When a polar Pca2_1 Hf0.5Zr0.5O2(001) slab between the (110) faces of two molybdenum electrodes shorted together (8 cation planes thick, ordered alloy, bcc Mo strained to fit the film, abrupt single-domain model, polarization counted from cubic fluorite, with 1/6 O added for each outermost cation at its top interface, polarized away from the top interface, at the interface that the polarization points away from) is calculated with r2SCAN+rVV10 (remark: not checked against measurements), the areal density of Hf(film)–Mo(electrode) contacts is 13.9 per nm², the minimum distance between Hf in the film and Mo in the electrode is 2.99 angstrom and the interatomic distance averaged over Hf(film)···Mo(electrode) contacts is 3.57 angstrom.